Computed values

Q: What does DFT (r2SCAN) give for Re substituting for Mo at the Σ9 (114)[1-10] symmetric tilt grain boundary in bcc Mo (coverage of 1 Re per 0.21 nm² of grain boundary, loaded in tension perpendicular to the boundary at 0 K without Poisson contraction, 36-site bicrystal supercell with a smallest lateral dimension of 4.5 Å and boundaries separated by 14 Å, strain referenced to the pristine bicrystal's length)?
A: The distance between the Mo-Mo neighbours that the load stretches most (at the highest stress) is 4.10 Å, the radius of the largest void, to the nearest nucleus (at the highest stress) is 2.4 Å and the largest lateral slip between neighbouring atoms (at the highest stress) is 0.2 Å.